Computed values

hydrogen-passivated silicon (001) 2×1 surface at −1.5% strain parallel to the surface, reaction Ge (second layer) + Si (top layer) → Ge (top layer) + Si (second layer) (direct exchange between the top two layers; the two bonded atoms swap places directly, with no adatom or vacancy to help), in-plane supercell area 2.29 nm² / transition-state theory on HSE06-D3(BJ)//r2SCAN+rVV10 (remark: not checked against measurements; a spin crossing wasn't calculated; a structure isn't fully relaxed) / log10(k/s⁻¹) at 400 °C -12.5 / log10(k/s⁻¹) at 600 °C -6.4 / log10(k/s⁻¹) at 800 °C -2.5 / log10(k/s⁻¹) at 1000 °C 0.1
diamond cubic Si, complex formed by the oxygen interstitial and a substitutional gold dopant, charge +1, atom: Si with 1 O at 1.63 Å, 2 Si at 2.33 Å and 1 Au at 2.42 Å, 1.6 Å from the defect / HSE06 ΔSCF on r2SCAN geometries (remark: such values missed their lab check; one k-point can split like atoms by about 0.3 eV; the frozen core may make Si's shifts 10 to 20% too large) / Si 2p core-level binding energy shift from the defect-free crystal 1.07 eV
α-quartz SiO2, iridium interstitial, ground-state structure at each charge state q / hybrid DFT (HSE06) (remark: the supercell may bias an open shell's anisotropy; not checked against measurements) / rate of change of formation energy with (001) in-plane biaxial tensile strain at charge 0 -91 meV/% / minimum ∂E_form/∂ε over orientations, uniaxial tension along [100] with lateral relaxation, charge state 0 -63 meV/% / strain derivative of the defect formation energy for uniaxial stress along [100] (tensile strain positive), charge state 0, maximum over defect orientations -22 meV/%
C2H2(ads) on TiN(100) with N/Ti termination / rev-vdW-DF2 / adsorption-induced change in zero-point energy 0.09 eV / net charge of the adsorbed species by Bader analysis -0.29 e / adsorption-induced work function change at a coverage of one adsorbate per 1.07 nm² 0.17 eV / harmonic ν_max of the adsorbate 3053 cm⁻¹
AlMe2Cl on the clean (111) surface of gold, adsorbed as the whole molecule, 0.86 per square nanometre / rev-vdW-DF2 (remark: the same calculation in r2SCAN+rVV10 missed its lab check; the real surface's reconstruction is left out; counts from the monomer, though the vapour can be largely dimers) / adsorption energy E_ads (negative = exothermic) -0.84 eV
Ru2Si (Pnma), 0.2 at.% excess Si / RPBE + transition-state theory with r2SCAN vibrations (remark: the same calculation in r2SCAN missed its lab check on diffusion in compounds; a lower path may exist) / -d ln D/d(1/kBT) at 300 °C, D being the net-transport (not tracer) diffusivity of Ru along b 2.13 eV / log₁₀ of the b-axis Ru diffusivity for net mass transport (not the tracer diffusivity) in cm²/s at 100 °C -32.4 / log₁₀ of the b-axis Ru diffusivity for net mass transport (not the tracer diffusivity) in cm²/s at 300 °C -22.9 / log₁₀ of the b-axis Ru diffusivity for net mass transport (not the tracer diffusivity) in cm²/s at 400 °C -20.0
Hf substitutional at the S site of freestanding single-layer 2H-WS2 / hybrid DFT (HSE06) / q at EF = E_VBM + Eg/2 0.00 e / most positive thermodynamically stable charge 1 e / q_min (stable charge states) 0.00 e
the reaction CH2C* → CH2* + C* on Mo(111) / harmonic transition-state theory on rev-vdW-DF2 (remark: this method missed its lab check on barriers) / log10 of the forward rate coefficient in s⁻¹ at 200 °C 4.6 / log10 of the forward rate coefficient in s⁻¹ at 300 °C 6.1 / log10 of the forward rate coefficient in s⁻¹ at 400 °C 7.1 / log10 of the backward rate constant in site⁻¹ s⁻¹ at 300 °C and unit coverages 7.5
amorphous Ga2O3, Ga atom (neighbours O at 1.82, 1.90, 1.92 and 1.96 Å; H at 1.75 Å; nearest metal Ga at 2.86 Å; 1.75 Å from the defect) at interstitial H (charge 0; as H on metal; nearest metals Ga at 1.8 Å, Ga at 2.2 Å, Ga at 2.6 Å, Ga at 2.8 Å and Ga at 3.4 Å) / LAK on r2SCAN geometries (remark: a learned potential made the glass; the isotropic part lacks core polarization; this form is never the stable one in HSE06) / isotropic ⁶⁹Ga hyperfine interaction A_iso -216 MHz / principal value of A(⁶⁹Ga) with the smallest magnitude -174 MHz / ⁶⁹Ga hyperfine principal value (intermediate in magnitude) -236 MHz / principal ⁶⁹Ga hyperfine coupling constant of largest magnitude -240 MHz
clean Ru(0001), reaction Ru(dmbd)(CO)3 → Ru(dmbd)(CO)3* (between the inhibitors; Ru(dmbd)(CO)3 = tricarbonyl(2,3-dimethylbutadiene)ruthenium) at a full inhibitor layer of (dimethylamino)trimethylsilane (bound by SiMe3(NMe2) → SiC5H14N* + ½ H2; 1.9 per nm²), 1.57 nm² supercell, gas pressure 10 Pa / transition-state theory on r2SCAN+rVV10 (remark: not checked against measurements; from a constrained structure, not a true saddle; the inhibitors move aside, over an unknown barrier; the top may be a constrained point on the way into the layer; with estimated vibrations) / lg(r_net / s⁻¹) per site, competing pathways excluded, T = 150 °C -12.0 / lg(r_net / s⁻¹) per site, competing pathways excluded, T = 250 °C -10.2 / lg(r_net / s⁻¹) per site, competing pathways excluded, T = 350 °C -8.9
HF2⁻-mediated Si–Sn bond scission in the SiGeSn model cluster SiH3-SnH3 in water, associative attack at 1 molar etchant, with 3 more water molecules included explicitly / r2SCAN-D4/SMD//B3LYP-D4 (remark: this method missed its lab check; the change with temperature is unreliable) / log10(k_Eyring/s⁻¹) per bond at 80 °C with 1 mol/L etchant 3.4
EtSH adsorbed on bare β-Si3N4(0001), coverage 0.67 per nm², reacted: split into C2H5S (on N and Si) and H (on Si), 1 S-H bond opened / r2SCAN+rVV10 (remark: not checked against measurements; the surface is metastable, as it has a lower form; other products may be lower) / energy change on reactive adsorption of the gas-phase molecule (negative if exothermic) -3.31 eV